compound; space group; case; measured; method; remark; result
NiSi; Pnma; (102) surface, outer planes as cut: Ni/Si/Ni/Ni at depths of 0.0/0.1/0.6/1.3 Å, axes: 5.2 × 3.4 × 5.6 Å; NiSi (Pnma): work function = 4.82 eV; optB88-vdW//rev-vdW-DF2; not checked against measurements; work function φ 4.64 eV
transition state of the gas-phase silylation Ru(EtCp)2 + SiH4 → Ru(EtCp)(SiH3) + EtCpH; -; "singlet path, step 2 of 2; EtCpH: 1-ethylcyclopentadiene"; -; ωB97X-D3(BJ); -; "interatomic distance R(Ru-C) for the bond cleaved during the reaction 2.05 angstrom; bond order (Mayer) of the Ru–C bond broken on going from reactants to products 1.69; interatomic distance R(H-Si) for the bond cleaved during the reaction 2.36 angstrom; bond order (Mayer) of the H–Si bond broken on going from reactants to products 0.13; d(Ru–Si) for the bond formed by the reaction 2.36 angstrom; Mayer bond order of the Ru–Si bond formed in the reaction 0.83"
CH3NCH* → CH3NC* + H* on the Si/Ti-terminated C54-TiSi2(131) surface (lattice parameters a < b < c); -; -; -; harmonic transition-state theory on optB88-vdW//rev-vdW-DF2; the same calculation in rev-vdW-DF2 missed its lab check on barriers; "base-10 logarithm of the forward reaction rate constant in s⁻¹ at 200 °C 7.0; base-10 logarithm of the forward reaction rate constant in s⁻¹ at 300 °C 8.3; base-10 logarithm of the forward reaction rate constant in s⁻¹ at 400 °C 9.2; log10(k_rev/s⁻¹) at 300 °C, per site at unit coverages 9.9"
gaseous MoCl4(NEt2); -; name: tetrachloro(diethylamido)molybdenum; -; binary-encounter-Bethe (BEB) theory on Hartree-Fock orbitals with an ωB97M-V threshold; "not checked against measurements; its ionization threshold is unsure; Hartree-Fock's electronic state may differ from DFT's"; "70 eV total electron ionisation (EI) cross-section 27.9 Å²; 100 eV total electron ionisation (EI) cross-section 27.2 Å²; 200 eV total electron ionisation (EI) cross-section 21.6 Å²; 500 eV total electron ionisation (EI) cross-section 12.6 Å²; 1000 eV total electron ionisation (EI) cross-section 7.64 Å²"
Si3H8/TiSi(210) adsorption system (Si-terminated surface, crystal axes chosen so that b < c < a); -; -; -; r2SCAN+rVV10//rev-vdW-DF2; "the same calculation in rev-vdW-DF2 missed its lab check on binding energies; an adsorbate has partly split"; "harmonic ΔG_ads at 200 °C, 10 Pa -0.92 eV; harmonic ΔG_ads at 300 °C, 10 Pa -0.60 eV; harmonic ΔG_ads at 400 °C, 10 Pa -0.29 eV"
GaAs (F-43m) with N on 6.25% of the As sites (1.4×10²¹ cm⁻³); -; periodic array of neutral dopants, at the undoped r2SCAN lattice, no spin-orbit coupling; -; r2SCAN; not checked against measurements; number of free carriers per dopant atom in the host bands 0.00
melt-quenched amorphous InGaZnO4 (quench rate 3 K/ps); -; "O atom (neighbours Zn at 1.96 Å (which has 4 O), In at 2.04 Å (4 O), In at 2.13 Å (6 O), Zn at 2.15 Å (3 O); 2.62 Å from the defect) at an O vacancy (charge 0; the missing O was bonded to 1 In, 1 Ga and 2 Zn; nearest metals Zn at 1.7 Å, Ga at 1.8 Å, Zn at 2.3 Å, In at 2.4 Å and Zn at 2.9 Å)"; -; r2SCAN with half a core hole; "such values missed their lab check; a learned potential made the glass"; "shift in the O K-edge absorption threshold with respect to the same atom without the defect -0.46 eV; O K-edge XANES centroid shift (same atom, with defect minus without) -0.28 eV"
Si(001)-2×1:H (otherwise fully H-covered) at +1.5% in-plane strain; -; reaction Cl* + H* → HCl(g) (recombinative desorption) with one atom from each of two neighbouring top atoms that aren't dimerised (SiH-Cl and SiH-H), slab model with a 2.44 nm² lateral cell; -; RPBE//r2SCAN+rVV10; "r2SCAN+rVV10 missed its lab check on barriers; a lower path may exist"; "ΔE‡ 2.04 eV; reverse barrier from the adsorbed products 1.49 eV"
(101) surface of α-cristobalite SiO2 with a single-silanol density of 4.9 nm⁻²; -; "C atom (in C8H19MoN2O; bonded to N and 3 C; one of 2 alike) of the adsorbed product of the step O-Mo(NtBu)2(NMe2)* + H2O → O-Mo(NtBu)2(OH)* + HNMe2 (earlier: Mo(NtBu)2(NMe2)2 binds at O-H and loses NMe2 as HNMe2), surface coverage 0.61 nm⁻²"; -; HSE06 ΔSCF on r2SCAN+rVV10 geometries; "not checked against measurements; the product may have lower forms"; core-level C 1s binding-energy shift (relative to C bonded to N and 3 C in gaseous Mo(NtBu)2(NMe2)2) 0.43 eV
AlN(10-10) with one NH2 adsorbed at each top-layer Al site and one H at each top-layer N site; -; "W atom (in F5W; bonded to 5 F, and to N of the surface) of the adsorbed product of the step N-H* + WF6 → N-WF5* + HF, surface coverage 1.08 nm⁻²"; -; r2SCAN+rVV10; the product may have lower forms; "shortest W–F bond length 1.86 angstrom; longest W-F bond distance 1.98 angstrom; distance from adsorbate W to the bonded surface N atom 1.77 angstrom; z − z(top heavy atom of the adsorbate-free surface) 1.5 angstrom"
bare Cu(111); -; ordered monolayer of the thiol C4H10S (R-SH → RS* + ½ H2, R = butyl), 4.55 molecules per nm², 1 per cell; -; optB88-vdW on rev-vdW-DF2 geometries; "not checked against measurements; without the metal adatoms that real thiolates bind"; SAM formation energy per molecule vs the unfunctionalized surface and gas-phase precursor (negative if exothermic) -1.49 eV
Si(110), with one H on each top Si atom versus amorphous HfO2 with 6.7 OH per nm²; -; "initial uptake of MoO2Cl2 after the inhibitor (dimethylamino)trimethylsilane (100 Pa; a layer with a one-molecule gap in each cell wherever it stays), precursor at 10 Pa"; -; transition-state theory on r2SCAN+rVV10 (no better than guessing on published processes); "this method missed its lab check on sticking probabilities; first steps on ideal surfaces, not a film's selectivity; one patch of a glass that a learned potential made; this approach missed its lab check on selectivity"; log10 of the uptake rate on H-terminated Si(110) over that on HfO2 (250 °C) -10.6